Computed values

r2SCANh gives triclinic ZrZn8Ag16Si7O32 (space group P1, no. 1) a density of 6.01 g/cm³ and an energy above competing phases of 33 meV/atom.

r2SCAN+rVV10 predicts that Mg2HgZnSe4 (space group I-42m) has a density of 5.09 g/cm³, an energy above competing phases of 26 meV/atom and a cohesive energy of 3.08 eV/atom.

r2SCAN predicts that hexagonal Ga3Ti12Ge (space group P-6m2, no. 187) has a density of 5.52 g/cm³, an energy above competing phases of 11 meV/atom, a cohesive energy of 4.66 eV/atom and a states at Fermi level of 0.36 per eV per atom.

r2SCAN+rVV10 gives Pb2SbI (space group R-3m) a density of 7.74 g/cm³, an energy above competing phases of -24 meV/atom and a cohesive energy of 2.94 eV/atom.

r2SCAN gives HfZr2 (space group P6/mmm) a density of 8.82 g/cm³, an energy above competing phases of -18 meV/atom, a cohesive energy of 5.94 eV/atom and a states at Fermi level of 0.67 per eV per atom.

r2SCAN predicts that Pt3Ge2 (space group Pnma) has a density of 15.06 g/cm³, an energy above competing phases of 5 meV/atom, a cohesive energy of 5.40 eV/atom and a states at Fermi level of 0.30 per eV per atom.

PBEsol gives chalcopyrite CuBSe2 (space group I-42d, no. 122) a density of 5.83 g/cm³ and an energy above competing phases of 32 meV/atom.

r2SCAN+rVV10 gives Pb3GeO5 (space group P21) a density of 8.59 g/cm³, an energy above competing phases of -7 meV/atom and a cohesive energy of 4.55 eV/atom.